Compound & Case & Functional & Minimum adsorbate–surface I–Ir distance [Å] & Longest C-H bond length in the adsorbate [Å] & d(C–C) in the adsorbate [Å] & d(C–I) in the adsorbate [Å] \\
\hline
CH3CH2I adsorbed on Ir(111) precovered with 11.6 F per nm² & 1.03 nm² cell & rev-vdW-DF2 & 2.73 & 1.11 & 1.50 & 2.27 \\